ScBiS3 in #2, 75% unlike-species pairs, P-1 ordering by HSE (remark: doubtful: it includes the strain energy of another functional's geometry) -> ΔE vs. P21/m order 53.78 meV atom⁻¹
Mo2SSe3 in #25 by PET-OMAD-S+D3(BJ) (machine-learned potential) -> ΔE vs. P21/m order -0.273 meV atom⁻¹
AgNCO in Pm, Pm order with 0% unlike pairs by DFT-LDA (remark: doubtful: it includes the strain energy of another functional's geometry) -> ΔE vs. P21/m order 268.8 meV atom⁻¹
AgAuS in #15 by rev-vdW-DF2 (remark: doubtful: the cells may differ in a second way, such as a distortion that only some of them made, so their differences needn't come from the stated change) -> ΔE vs. P21/m order 4.056 meV atom⁻¹